Within HSE06 hybrid DFT, α-Zn2V2O7 (C2/c) (+1.5% shear strain between [010] and [100]) is found to have a theoretical energy gap of 4.03 eV.
Within HISS, VF₂Cl₂ (P2/c, no. 13) (at 1.5 GPa) is found to have a theoretical energy gap of 3.12 eV.
Within GFN1-xTB (tight binding), Ge₄C (R3m, no. 160) (+3% (0001) biaxial strain, out-of-plane dimension fixed) is found to have a theoretical energy gap of 0.00 eV.
CaC2-type barium peroxide (biaxially strained by -3% in the (110) plane) was studied in evGW0@r2SCAN, where its theoretical energy gap equals 4.12 eV.
Within HISS, Hf₂WIn (P4/mmm, no. 123) is found to have a theoretical energy gap of 0.00 eV.
Co₂AsPO₈ (P-1, no. 2) was studied in PBEsol0, where its theoretical energy gap equals 4.90 eV.
Within HSE12, ScRhNi2 (P4/mmm) (remark: doubtful: it relaxed to a cell whose proportions differ from the given one's by over 8%) is found to have a theoretical energy gap of 0.00 eV.
Within HSE06 hybrid DFT, TaRh (P2/m, no. 10) is found to have a theoretical energy gap of 0.00 eV. Experimentally, TaRh (phase not stated) has a band gap of 0 eV (a metal, no gap).
Within HSE06 hybrid DFT, SrMg₂Ag₄ (I4/mmm, no. 139) is found to have a theoretical energy gap of 0.00 eV.
CdSn₃TeSSe₂ (Amm2, no. 38) (at the lattice parameters of CdZn₃TeSSe₂) was studied in HSE06 hybrid DFT, where its theoretical energy gap equals 0.00 eV.
Ta₂Hf₂MoP₅ (P-6m2, no. 187) was studied in SCAN, where its theoretical energy gap equals 0.00 eV.
zincblende zinc selenide was studied in PBEsol0, where its theoretical energy gap equals 2.90 eV. In the lab, ZnSe (F-43m) shows a band gap of 2.7 eV (zincblende, 298 K).
Sr2ZnO2ClBr (I4mm) was studied in HSE06 hybrid DFT, where its theoretical energy gap equals 3.22 eV.
Within DFT-LDA, TiV₃Mo₂C₃ (P3m1, no. 156) is found to have a theoretical energy gap of 0.00 eV.
Within HSE06 hybrid DFT, La₂AlInO₆ (P2₁/c, no. 14) is found to have a theoretical energy gap of 5.73 eV.
Within WC, Sr₂CaSe₃ (P-3m1, no. 164) is found to have a theoretical energy gap of 2.06 eV.